DFT results

According to r2SCAN+D4, the Heᵢ⁰ defect in fluorite-type barium difluoride (24-atom supercell, Ba-rich conditions) has a formation energy of 0.08 eV.
According to GGA-PBEsol, a neutral Ba-on-Ti antisite in Ba2Ti2O5 (space group P4/mmm) (36-atom cell, from the pure elements) has a formation energy of 2.21 eV.
At the PET-OMat-S (machine-learned potential) level, the V_Ga⁰ defect in MgPd₂Ga (space group P4/mmm, tetragonal) (32-atom supercell, elemental reference states) (remark: doubtful: it relaxed to a cell whose proportions differ from the given one's by over 8%) shows a formation energy of 1.47 eV.
At the GGA-PBEsol level, the V_Al⁰ defect (site 2 of 2) in Hf₄Ti₂Al₃C₃ (space group C2/c, monoclinic) (24-atom supercell, elemental reference states) shows a formation energy of 2.82 eV.
According to MACE-MPA-0 (machine-learned potential), a neutral Ag vacancy in AgSn2TeSe3 (space group R-3m) (28-atom cell, from the pure elements) has a formation energy of 0.12 eV.
According to PET-OMat-S (machine-learned potential), a neutral B interstitial in Pt3Au (space group R-3m) (36-atom cell, Pt-rich) has a formation energy of -0.64 eV.
At the r²SCAN level, the V_Pd⁰ defect in Pd₂NiTe₆ (space group P-31m, trigonal) (27-atom supercell, elemental reference states) shows a formation energy of 1.65 eV.
At the PET-OMat-S (machine-learned potential) level, the Ge_Ni⁰ defect in Ni₂HfGe₂ (space group I4/mmm, tetragonal) (25-atom supercell, elemental reference states) shows a formation energy of 2.18 eV.
According to r²SCAN, the As_P⁰ defect (site 4 of 4) in ordered AlP₀.₅As₀.₅ (space group R3m, rhombohedral) (48-atom supercell, elemental reference states) has a formation energy of 0.21 eV.
According to r²SCAN, a neutral Sn interstitial in Hf2Sn2S5Te3 (space group Cm) (36-atom cell, from the pure elements) has a formation energy of -0.04 eV.
At the HSE06 level, the Hᵢ⁰ defect in K₂MgCl₂I₂ (space group I4/mmm, tetragonal) (35-atom supercell, elemental reference states) (remark: doubtful: it includes the strain energy of another functional's geometry) shows a formation energy of 2.31 eV.
At the HSE06+D3(BJ) level, the Se_Te⁰ defect (site 1 of 2) in Te₃Se₄ (space group C2/m, monoclinic) (35-atom supercell, Te-rich conditions) (remark: doubtful: it includes the strain energy of another functional's geometry) shows a formation energy of 0.07 eV.
According to LDA, the V_Ir⁰ defect in Hf₂IrAl₃ (space group R-3m, rhombohedral) (24-atom supercell, elemental reference states) has a formation energy of 3.57 eV.
According to GGA-PBEsol, the V_S⁰ defect (next to 6 Mg) in MgSnS₂ (space group Pmmm, orthorhombic) (24-atom supercell, elemental reference states) has a formation energy of 4.18 eV.
At the r2SCAN-L level, the V_Cu⁰ defect in MgSc₄PtCu₂ (space group R-3m, rhombohedral) (32-atom supercell, elemental reference states) (remark: doubtful: it includes the strain energy of another functional's geometry) shows a formation energy of 1.28 eV.
At the GGA-PBEsol level, the V_Zr⁰ defect in CrTi₂ZrN₄ (space group I4/mmm, tetragonal) (32-atom supercell, elemental reference states) shows a formation energy of 3.86 eV.
According to GGA-PBEsol, the V_Ga⁰ defect (site 1 of 4) in ordered Ga₀.₈Al₀.₂As₀.₂Sb₀.₈ (space group Imm2, orthorhombic) (30-atom supercell, elemental reference states) has a formation energy of 2.48 eV.
At the SevenNet-l3i5 (machine-learned potential) level, the V_Sn⁰ defect (site 2 of 2) in ordered Sn₀.₂₅Si₀.₂₅Ge₀.₅ (space group C222, orthorhombic) (24-atom supercell, elemental reference states) shows a formation energy of 1.76 eV.
According to GGA-PBEsol, the V_Ge⁰ defect (site 6 of 8) in TaMo₂RuGe₈ (space group Pm, monoclinic) (24-atom supercell, elemental reference states) has a formation energy of 1.81 eV.
According to GGA-PBEsol, the Nᵢ⁰ defect in Ti₂NbAl₉ (space group Immm, orthorhombic) (36-atom supercell, elemental reference states) has a formation energy of -0.78 eV.
According to HSE06, the V_O⁰ defect (3-fold site) in NaBiHf₂O₆ (space group C2/m, monoclinic) (30-atom supercell, elemental reference states) (remark: doubtful: it includes the strain energy of another functional's geometry) has a formation energy of 4.45 eV.
At the SevenNet-l3i5+D3(BJ) (machine-learned potential) level, the V_Ga⁰ defect (site 5 of 8) in ordered GaP₀.₈₇₅As₀.₁₂₅ (space group P1, triclinic) (32-atom supercell, elemental reference states) shows a formation energy of 3.05 eV.
At the BEEF-vdW level, the Ir_Ni⁰ defect in LaIr₃Ni₂ (space group P6/mmm, hexagonal) (36-atom supercell, elemental reference states) (remark: doubtful: it includes the strain energy of another functional's geometry) shows a formation energy of 0.64 eV.
According to GGA-PBEsol, the V_Fe⁰ defect in Ba₃HfFe₂O₉ (space group P-3m1, trigonal) (30-atom supercell, elemental reference states) has a formation energy of 6.08 eV.
According to SevenNet-l3i5 (machine-learned potential), the V_Se⁰ defect (site 2 of 3) in ordered Cd₀.₅Hg₀.₅S₀.₅Se₀.₅ (space group P3m1, trigonal) (36-atom supercell, elemental reference states) has a formation energy of 1.45 eV.
At the r²SCAN level, a neutral Si vacancy (9-fold site) in MgScPt4Si2 (space group Amm2) (24-atom cell, from the pure elements) shows a formation energy of 2.06 eV.
At the GGA-PBEsol level, the V_O⁰ defect (site 1 of 2) in MgY₂HfO₆ (space group R3, rhombohedral) (40-atom supercell, elemental reference states) shows a formation energy of 6.76 eV.
At the r2SCAN+rVV10 level, the Se_Sn⁰ defect (site 2 of 3) in Sn₃PtS₄Se₄ (space group P1, triclinic) (24-atom supercell, elemental reference states) (remark: doubtful: it includes the strain energy of another functional's geometry) shows a formation energy of 2.26 eV.
According to GGA-PBEsol, the V_O⁰ defect in Sc₃SnO (space group Pm-3m, cubic) (35-atom supercell, elemental reference states) has a formation energy of 5.88 eV.
According to WC, the V_Ga⁰ defect (site 1 of 2) in ordered In₀.₅Ga₀.₅Sb (space group C222, orthorhombic) (36-atom supercell, elemental reference states) (remark: doubtful: it includes the strain energy of another functional's geometry) has a formation energy of 0.77 eV.
According to r2SCAN+rVV10, the V_O⁰ defect in K₂NbRuO₆ (space group Fm-3m, cubic) (30-atom supercell, elemental reference states) has a formation energy of 3.54 eV.
At the MACE-MPA-0 (machine-learned potential) level, the V_Ga⁰ defect in ordered Sc₀.₅In₀.₂₅Ga₀.₂₅N (space group R3m, rhombohedral) (32-atom supercell, elemental reference states) shows a formation energy of 3.16 eV.